tetragonal La4Ni3O10 (#139) (+1.5% uniaxial strain along [001]) was studied in DFT (PBEsol), where its electronic DOS in a window of about ±0.4 eV centered on the Fermi energy equals 0.236 states/eV per atom, its strain energy equals 1.606 meV per atom and its uniaxial tensile stress (negative in compression) equals 2.895 GPa. hexagonal CaCdZn10 (#191) (+2.4% uniaxial strain along [11-20]) was studied in DFT (PBE), where its electronic DOS in a window of about ±0.4 eV centered on the Fermi energy equals 0.358 states/eV per atom and its uniaxial tensile stress (negative in compression) equals 0.116 GPa. Mn5Si3-type Nb5Si3 (-3% biaxial strain in the (11-20) plane, other dimensions held) was studied in DFT (PBEsol) (remark: doubtful: the average over energy may be far from the value at the Fermi level itself, and can even change the other way), where its electronic DOS in a window of about ±0.4 eV centered on the Fermi energy equals 0.656 states/eV per atom. Within optB88-vdW, orthorhombic ScB5P6 (#38) is found to have an electronic DOS in a window of about ±0.4 eV centered on the Fermi energy of 0.176 states/eV per atom. Within DFT (PBE), Pd2Ag7Cu3Sn4 (Pm) (-3.6% uniaxial strain along [001]) is found to have an electronic DOS in a window of about ±0.4 eV centered on the Fermi energy of 0.310 states/eV per atom. trigonal Hf3Ti3Al6C10 (#164) (on the lattice of Hf3V3Al6C10) was studied in DFT (PBE), where its electronic DOS in a window of about ±0.4 eV centered on the Fermi energy equals 0.117 states/eV per atom. monoclinic Fe2Ta4S5Se5 (#8) (no spin) was studied in r2SCAN+rVV10, where its electronic DOS in a window of about ±0.4 eV centered on the Fermi energy equals 0.376 states/eV per atom. trigonal In5GaNAs5 (#156) was studied in optB88-vdW, where its electronic DOS in a window of about ±0.4 eV centered on the Fermi energy equals 0.133 states/eV per atom. Within r2SCAN meta-GGA, rhombohedral Mn2FeTe3 (#155) is found to have an electronic DOS in a window of about ±0.4 eV centered on the Fermi energy of 0.726 states/eV per atom, a spin polarization around the Fermi energy of -27.45 % and a largest atomic spin magnetic moment of 4.039 Bohr magnetons. Within r2SCAN meta-GGA, monoclinic HfZr2TiN4 (#8) is found to have an electronic DOS in a window of about ±0.4 eV centered on the Fermi energy of 0.287 states/eV per atom. Ti2NbVSe8 (Pmmm) was studied in DFT (PBEsol), where its electronic DOS in a window of about ±0.4 eV centered on the Fermi energy equals 0.556 states/eV per atom, its spin polarization around the Fermi energy equals 29.90 % and its largest atomic spin magnetic moment equals 1.077 Bohr magnetons. hexagonal ZrRu6Si6 (#191) was studied in DFT (PBEsol), where its electronic DOS in a window of about ±0.4 eV centered on the Fermi energy equals 0.870 states/eV per atom, its spin polarization around the Fermi energy equals -0.81 % and its largest atomic spin magnetic moment equals 0.107 Bohr magnetons.